Computed values

Formula, Case, Functional, Remark, Highest normal stress reached in ideal tensile deformation [GPa]
interstitial N at the Σ5 (210)[001] symmetric tilt grain boundary in fcc Cu, "one N atom per 0.14 nm² of boundary, pulled along its normal at 0 K with the lateral lattice held, 30-site bicrystal 3.6 Å across at its narrowest with boundaries 12 Å apart", r²SCAN, "not checked against measurements; a rearranged structure's, as it gave way in part first, so it may depend much on the loading steps; usually a few % past an instability", 17.1